{"compound": "amorphous In-Ga oxide (In:Ga = 1:1)", "system": "O atom (bonded to 3 In and 1 Ga; to 2 In and 1 Ga without the defect; 3.58 Å from the defect) at an O vacancy with one H 3.4 Å away (charge -1; as H on metal; the missing O was bonded to 3 In and 1 Ga; the metals nearest to the vacant site are In at 1.5 Å, In at 2.0 Å, Ga at 2.2 Å, In at 3.3 Å and Ga at 3.6 Å)", "method": "r²SCAN", "remark": "not checked against measurements; a learned potential made the glass; metals trap two of the electrons, and in HSE06 such forms are almost never as stable as charge +1; without the cell's charged background, about 0.2 eV higher per unit of positive charge; with the core hole its sign may differ", "initial-state O 1s binding-energy shift (relative to its element's mean in the defect-free film) [eV]": 0.24, "initial-state O 1s binding-energy shift (relative to the same atom without the defect) [eV]": 0.03}
{"compound": "cyclo[C(CH3)N(CH3)SiN(CH3)] on Ni/Si-terminated NiSi(010) (b < a < c)", "method": "rev-vdW-DF2", "shortest bond from adsorbate C to surface Si [Å]": 2.00, "shortest bond from adsorbate N to surface Ni [Å]": 2.10, "shortest bond from adsorbate Si to surface Ni [Å]": 2.36, "shortest bond from adsorbate Si to surface Si [Å]": 2.61, "shortest bond from adsorbate N to surface Si [Å]": 1.87, "C-C bond length within the adsorbate [Å]": 1.51}
{"compound": "bare monoclinic WO3(001) substrate", "system": "ordered monolayer of the phosphonic acid C11H23O3P (R-PO(OH)2 → RPO3H* + H*, R = undec-10-enyl, H* on a surface anion), 1.84 molecules per square nanometre, with 1 in the computational cell", "method": "optB88-vdW on rev-vdW-DF2 geometries", "remark": "not checked against measurements; protons moved, so the layer isn't quite the equation's product", "reaction energy per molecule (from the uncoated surface and the gas, negative if favourable) [eV]": -3.17}
{"compound": "pre-reaction complex of the gas-phase oxidative addition CuI + CH3OH → CuH(CH3O)I", "system": "spin-zero state", "method": "ωB97X-D3(BJ)", "entropy at 298 K and 1 bar relative to the separated reactants [J/(mol K)]": -129.7, "total Hirshfeld charge on the first reactant's atoms [e]": -0.21}
{"compound": "amorphous In-Ga-O with In:Ga = 2:1", "system": "O atom (bonded to 3 In and 1 Ga at 1.88 to 2.33 Å), pristine, quenched model 5", "method": "LAK on r²SCAN geometries", "remark": "such values missed their lab check; a learned potential made the glass", "quadrupole coupling C_Q of ¹⁷O [MHz]": 2.09}
{"compound": "(NH2 + H)/GaN(10-10) (1 NH2 per top Ga site, 1 H per top N site)", "system": "etch step *Ga + *NH + HF(g) + H2O(g) → *Ga-F + *NH-H + H2O(g) (HF splitting its H-F bond over Ga and NH, with H2O as the proton's relay), supercell cross-section 0.99 nm²", "method": "r²SCAN+rVV10", "remark": "not checked against measurements; a lower path may exist", "activation barrier (from the adsorbed state) [eV]": 2.47, "transition-state energy (relative to the separated reactants) [eV]": 0.91, "reverse barrier (from the adsorbed products) [eV]": 0.31}
{"compound": "isolated Si adatom on the bare ZrN(100) surface", "method": "transition-state theory on r²SCAN+rVV10", "remark": "this method missed its lab check on barriers; the program warned about an electronic state", "rate per path of hopping in the easiest direction (25 °C) [s⁻¹]": 1.2e-23, "rate per path of hopping in the easiest direction (100 °C) [s⁻¹]": 1.8e-16, "rate per path of hopping in the easiest direction (250 °C) [s⁻¹]": 3e-08, "rate per path of hopping in the easiest direction (400 °C) [s⁻¹]": 0.0011}
{"compound": "Al2 O3(10-14) surface", "space_group": "R-3c", "system": "corundum-type structure, 17.8 Å slab, relaxed in the 1×1 cell, a cut that shares one atomic plane's atoms between the two sides, with O outermost on both sides, for the O atom 0.73 Å below the outermost atom", "method": "r²SCAN", "outward displacement from the bulk site [Å]": 0.05, "lateral displacement from the bulk site [Å]": 0.21, "Bader charge [e]": -1.65, "shortest O-Al distance [Å]": 1.812}
{"compound": "O4 Si1 Zr1", "space_group": "I4_1/amd", "system": "(Vac_O + Y_Zr) complex, charge 0, spin 1/2, about Cs symmetry, nucleus: Zr with 7 O at 2.08 to 2.25 Å, 3.14 Å from the atom with the most spin", "method": "DD-PBE0 on HSE06 geometries", "remark": "this charge is never the stable one; the isotropic part is numerically unsure by about 3 MHz; the isotropic part lacks core polarization", "isotropic ⁹¹Zr hyperfine coupling a [MHz]": 3.90}
{"compound": "trimethylchlorosilane adsorbed on clean GaP(110)", "system": "molecular adsorption, coverage 0.80 nm⁻²", "method": "rev-vdW-DF2//r²SCAN+rVV10", "remark": "the same calculation in r2SCAN+rVV10 missed its lab check", "adsorption energy (negative if bound) [eV]": -0.56}
{"compound": "hydroxylated anatase TiO2(001), with 4.7 terminal OH per nm²", "system": "intact adsorbed SiHCl3, coverage 0.78 per nm²", "method": "r²SCAN on r²SCAN+rVV10 geometries", "remark": "the real surface's full reconstruction is left out", "shift of the vacuum level by the adsorbate (relative to the adsorbate-free surface) [eV]": 0.08}
{"compound": "gaseous InMe(O2CH)", "system": "name: (formato)(methyl)indium", "method": "binary-encounter-Bethe (BEB) theory on G0W0 levels//ωB97X-D3(BJ)", "remark": "not checked against measurements", "total electron-impact ionization cross section at 8 eV [Å²]": 0.00535, "total electron-impact ionization cross section at 10 eV [Å²]": 0.261, "total electron-impact ionization cross section at 12 eV [Å²]": 0.732, "total electron-impact ionization cross section at 15 eV [Å²]": 1.88, "total electron-impact ionization cross section at 20 eV [Å²]": 4.38, "total electron-impact ionization cross section at 30 eV [Å²]": 8.16}